Calculated properties

MoMn intermetallic (No. 65) ([100] axis strained by +1%, remaining dimensions unchanged) was studied in PBEsol, where its mean nearest-neighbour distance equals 2.558 Å, its shortest center-to-vertex distance in the Mn coordination polyhedron equals 2.558 Å and its longest Mn bond length in the first coordination shell equals 3.101 Å.
Within PBE+D3(BJ), Sn4GeS5Se5 (P3m1) (-4.5% biaxial strain in the (0001) plane, other dimensions held) is found to have a mean nearest-neighbour distance of 2.566 Å, a shortest center-to-vertex distance in the S coordination polyhedron of 2.453 Å and a longest S bond length in the first coordination shell of 2.550 Å.
ordered W0.5Mo0.5N (No. 164) (shear strain of +1.5% between the [1-100] and [0001] directions) was studied in PBEsol, where its mean nearest-neighbour distance equals 2.156 Å, its shortest center-to-vertex distance in the N coordination polyhedron equals 2.156 Å and its longest N bond length in the first coordination shell equals 2.180 Å.
In6P3As2Sb (No. 115) ([110] axis strained by -3.6%, remaining dimensions unchanged) was studied in PBEsol, where its mean nearest-neighbour distance equals 2.567 Å, its shortest center-to-vertex distance in the In coordination polyhedron equals 2.541 Å and its longest In bond length in the first coordination shell equals 2.735 Å.
An ultrathin sheet of PbTl2GeTe2 (uniaxial Δa/a0 = +2.4% at fixed transverse dimensions, with a the shortest lattice vector) was studied in PBEsol, where its mean nearest-neighbour distance equals 2.792 Å, its z_max − z_min of the atomic positions equals 9.106 Å, its shortest center-to-vertex distance in the Tl coordination polyhedron equals 2.660 Å and its longest Tl bond length in the first coordination shell equals 2.919 Å.
Within PBEsol, InAlPSb (No. 25) (in the unit cell of InGaPSb) is found to have a mean nearest-neighbour distance of 2.517 Å and a mean distance between the aluminum site and the 4 closest atoms of 2.531 Å.
Within PBE+D3(BJ), ScNbN2I2 (P-6m2) (-1.5% uniaxial strain along [0001], other dimensions held) is found to have a mean nearest-neighbour distance of 2.272 Å, a shortest center-to-vertex distance in the I coordination polyhedron of 2.842 Å and a longest I bond length in the first coordination shell of 2.842 Å.
ZrGeO4 (No. 166) (shear strain of +3.6% between the [1-100] and [0001] directions) was studied in r²SCAN, where its mean nearest-neighbour distance equals 1.786 Å, its shortest center-to-vertex distance in the O coordination polyhedron equals 1.726 Å and its longest O bond length in the first coordination shell equals 1.957 Å.